Computed values

According to r2SCAN+SOC, Ca3HfTi2Ir3Ga3 in Imm2 has a mixing enthalpy with respect to F-43m CaTiIrGa and F-43m CaHfIrGa of -0.659 meV atom⁻¹.